DFT results

β-Si3N4 (P63/m), C on Si's site next to Hf on Si's site, net spin 1 μB at charge -1 and 0 μB at charge -2 by r2SCAN (remark: it has rearranged away from the named sites; one vibration describes it poorly; from an extrapolated curve; such values missed their lab check) => HR factor, q = -1, starting at the q = -2 geometry 38
low quartz (SiO₂), P–P complex (P_Si–P_Si), net spin 1 μB at charge +1 and 0 μB at charge 0 by DD-r2SCAN (remark: one charge is never the lowest (negative U); one vibration describes it poorly; such values missed their lab check) => HR factor, q = +1, starting at the q = 0 geometry 60, ħΩ (charge +1, +1/0 configuration coordinate) 33 meV, HR factor, q = 0, starting at the q = +1 geometry 91, ħΩ (charge 0, +1/0 configuration coordinate) 27 meV, emission FWHM at 0 K for electron capture in charge state +1 0.79 eV, emission linewidth at 0 K for hole capture by the 0 charge state 0.63 eV
m-HfO₂, Ti–N complex (Ti_Hf–Nᵢ), net spin 0 μB at charge -1 and 1 μB at charge -2, in a metastable form at charge -2 by r2SCAN (remark: one charge is never the lowest (negative U); one vibration describes it poorly; such values missed their lab check) => HR factor, q = -1, starting at the q = -2 geometry 33, ħΩ (charge -1, -1/-2 configuration coordinate) 23 meV, HR factor, q = -2, starting at the q = -1 geometry 26, ħΩ (charge -2, -1/-2 configuration coordinate) 27 meV
wurtzite GaN (P6₃mc), F–Ge complex (F_N–Ge_Ga), net spin 0 μB at charge +3 and 1 μB at charge +2 by HSE06 (remark: one charge is never the lowest (negative U); the pair isn't bound at some charges; one vibration describes it poorly; such values missed their lab check) => HR factor, q = +3, starting at the q = +2 geometry 39, ħΩ (charge +3, +3/+2 configuration coordinate) 35 meV, ħΩ (charge +2, +3/+2 configuration coordinate) 32 meV
HfZrO₄ (Pc), Si–vacancy complex (Si_Hf–V_O), on the O site with 2 Hf + 1 Zr neighbours at a mean 2.11 Å, net spin 0 μB at charge 0 and 1 μB at charge -1, in a metastable form at charge 0 by DD-r2SCAN (remark: one vibration describes it poorly; such values missed their lab check) => HR factor, q = 0, starting at the q = -1 geometry 22, ħΩ (charge 0, 0/-1 configuration coordinate) 43 meV, HR factor, q = -1, starting at the q = 0 geometry 34, ħΩ (charge -1, 0/-1 configuration coordinate) 28 meV
ZB GaAs, C–vacancy complex (C_As–V_As), net spin 1 μB at charge +1 and 0 μB at charge 0 by HISS (remark: one charge is never the lowest (negative U); one vibration describes it poorly; from an extrapolated curve; such values missed their lab check) => HR factor, q = +1, starting at the q = 0 geometry 85
InGaZnO4 (P2/m), Zn on Ga's site next to a vacancy of Ga, with its cations ordered, net spin 3 μB at charge +1 and 2 μB at charge 0, in a metastable form at charge +1 by r2SCAN (remark: the same atoms are lower as another defect; one charge would lose its carrier to a band; one vibration describes it poorly; from an extrapolated curve; such values missed their lab check) => HR factor, q = +1, starting at the q = 0 geometry 12
4H-SiC (P6₃mc), C–F complex (C_Si–F_C), on the hexagonal site of Si and the quasi-cubic site of C, net spin 0 μB at charge +1 and 1 μB at charge 0 by r2SCAN (remark: may be a broken-symmetry spin state; one vibration describes it poorly; such values missed their lab check) => HR factor, q = +1, starting at the q = 0 geometry 19, ħΩ (charge +1, +1/0 configuration coordinate) 31 meV, HR factor, q = 0, starting at the q = +1 geometry 20, ħΩ (charge 0, +1/0 configuration coordinate) 32 meV, emission linewidth at 0 K for hole capture by the 0 charge state 0.26 eV
ZnTe (F4̄3m), Te vacancy (V_Te), net spin 1 μB at charge +1 and 0 μB at charge 0 by HISS (remark: one charge is never the lowest (negative U); one vibration describes it poorly; from an extrapolated curve; such values missed their lab check) => HR factor, q = +1, starting at the q = 0 geometry 120
beta-Ga₂O₃, N–vacancy complex (N_O–V_Ga), on the Ga site with 4 O neighbours at a mean 1.84 Å and the O site with 3 Ga neighbours at a mean 1.87 Å, net spin 1 μB at charge +1 and 2 μB at charge 0, in a metastable form at charge +1 by DD-r2SCAN (remark: it has rearranged away from the named sites; the same atoms are lower as another defect; one charge is never the lowest (negative U); one vibration describes it poorly; from an extrapolated curve; such values missed their lab check) => HR factor, q = 0, starting at the q = +1 geometry 95
diamond cubic Si (Fd3̄m), Au–Si complex (Au_Si–Siᵢ), net spin 0 μB at charge +1 and 1 μB at charge 0 by HSE06 (remark: it has rearranged away from the named sites; one charge is never the lowest (negative U); one vibration describes it poorly; from an extrapolated curve; such values missed their lab check) => HR factor, q = 0, starting at the q = +1 geometry 23
bixbyite In₂O₃, Ga–vacancy complex (Ga_In–V_In), on the In site with 6 O neighbours at a mean 2.19 Å and the In site with 6 O neighbours at a mean 2.19 Å, net spin 0 μB at charge -1 and 1 μB at charge -2, in a metastable form at charge -1 by HSE06 (remark: a lower electronic state was found; one charge is never the lowest (negative U); one vibration describes it poorly; from an extrapolated curve; such values missed their lab check) => HR factor, q = -2, starting at the q = -1 geometry 130
m-ZrO₂, O self-interstitial (Oᵢ), net spin 0 μB at charge 0 and 1 μB at charge -1 by DD-r2SCAN (remark: a lower electronic state was found; one charge is never the lowest (negative U); one vibration describes it poorly; from an extrapolated curve; such values missed their lab check) => HR factor, q = -1, starting at the q = 0 geometry 130
2H-MoS2 (P63/mmc), interstitial H, net spin 0 μB at charge +1 and 1 μB at charge 0 by DD-r2SCAN (remark: one vibration describes it poorly; such values missed their lab check) => HR factor, q = +1, starting at the q = 0 geometry 10, ħΩ (charge +1, +1/0 configuration coordinate) 65 meV, ħΩ (charge 0, +1/0 configuration coordinate) 63 meV
alpha-Al₂O₃, C–H complex (C_O–Hᵢ), net spin 0 μB at charge +3 and 1 μB at charge +2, in a metastable form at charge +2 by HISS (remark: it has rearranged away from the named sites; one charge is never the lowest (negative U); one vibration describes it poorly; such values missed their lab check) => HR factor, q = +3, starting at the q = +2 geometry 35, ħΩ (charge +3, +3/+2 configuration coordinate) 94 meV, HR factor, q = +2, starting at the q = +3 geometry 70, ħΩ (charge +2, +3/+2 configuration coordinate) 60 meV
wurtzite ZnO, P-for-O substitution (P_O), net spin 1 μB at charge +4 and 0 μB at charge +3 by HISS (remark: it has rearranged away from the named sites; one charge is never the lowest (negative U); the same atoms are lower as another defect; an unsure charge correction; one vibration describes it poorly; such values missed their lab check) => HR factor, q = +4, starting at the q = +3 geometry 100, ħΩ (charge +4, +4/+3 configuration coordinate) 10 meV, HR factor, q = +3, starting at the q = +4 geometry 61, ħΩ (charge +3, +4/+3 configuration coordinate) 18 meV, emission FWHM at 0 K for electron capture in charge state +4 0.32 eV